DFT results

crystal, symmetry, theory, computed absorption edge offset above E_g [eV], photon energy at which the direct absorption coefficient reaches 10 μm⁻¹ [eV], "linear absorption coefficient (direct transitions, 589 nm) [per μm]", limiting efficiency of a 0.5-micrometre-thick solar cell based on the direct absorption spectrum [%]
CsBaPaS4, "I4mm, no. 107", r2SCAN+rVV10 shifted to the HSE06 gap, 0.66, 3.04, 0.00, 5.8
LiBaAuSe2, Cmme, r2SCAN+rVV10 shifted to the HSE06 gap, 0.26, 3.05, 1.9, 18.9
BiInSn2Te5, "Cmc2_1, no. 36", r2SCAN shifted to the HSE06 gap with spin–orbit coupling, 0.11, 1.20, 56, 23.8
Ca3PbF2, "Cmcm, no. 63", r2SCAN shifted to the HSE06 gap with spin–orbit coupling, 0.11, 1.48, 53, 28.7
CaPdO3, "Pnma, no. 62", r2SCAN shifted to the HSE06 gap, 0.28, 2.07, 12, 22.2
LiCuFeO4, "Imma, no. 74", r2SCAN+U shifted to the HSE06 gap, 0.07, 2.93, 0.00, 12.2
HgInAlSe4, I-4, r2SCAN+rVV10 shifted to the HSE06 gap, 0.04, 2.87, 2.7, 23.9
CsTl2In3Br6, "C2/m, no. 12", r2SCAN+rVV10 shifted to the HSE06 gap, 0.07, 3.25, 0.00, 10.2
ScGaTe3, Pnma, r2SCAN+rVV10 shifted to the HSE06 gap, 0.33, 2.03, 12, 23.9
RbK2UTe4, "P2/m, no. 10", r2SCAN+rVV10 shifted to the HSE06 gap, 0.14, 1.66, 18, 27.5
NpSeBr, Pmmn, r2SCAN+rVV10 shifted to the HSE06 gap, 0.03, 2.54, 0.00, 14.1
Rb2RaCd2O4, "C2/m, no. 12", r2SCAN shifted to the HSE06 gap, 0.21, 3.78, 0.00, 8.2